## monoclinic HfO2, Nb–N defect pair (Nb_Hf–N_O)
HSE06 results
binding energy (positive if they attract) (Fermi level at mid-gap): 0.71 eV
binding energy (positive if they attract) (Fermi level at the conduction band's bottom): -0.23 eV
binding energy (positive if they attract) (between neutral defects): 2.88 eV

## α-Al2O3 in R-3c, Ge on Al's site next to a vacancy of O
HSE06 results
remark: Ge_Al–v_O can rearrange into a lower defect
binding energy (positive if they attract) (Ge_Al(+1) + v_O(+2) → Ge_Al–v_O(+3)): -0.91 eV
binding energy (positive if they attract) (Ge_Al(+1) + v_O(0) → Ge_Al–v_O(+1)): 1.95 eV
binding energy (positive if they attract) (Ge_Al(0) + v_O(0) → Ge_Al–v_O(0)): 2.19 eV
binding energy (positive if they attract) (Ge_Al(-1) + v_O(0) → Ge_Al–v_O(-1)): 1.46 eV
binding energy (positive if they attract) (Ge_Al(-2) + v_O(0) → Ge_Al–v_O(-2)): 2.60 eV

## monoclinic ZrO2 in P21/c, C–Al defect pair (C_O–Al_Zr)
HSE06 results
remark: the host may rearrange around Al_Zr–C_O(+5); Al_Zr–C_O(+5) may not be converged; C_O(+6) may not be converged
binding energy (positive if they attract) (Al_Zr(-1) + C_O(+6) → Al_Zr–C_O(+5)): 2.76 eV

## HfZrO4 in Pc, Ga–Ga defect pair (Ga_Hf–Ga_Hf), an ordered alloy
HSE06 results
remark: the host may rearrange around Ga_Hf–Ga_Hf(0)
binding energy (positive if they attract) (between neutral defects): 1.63 eV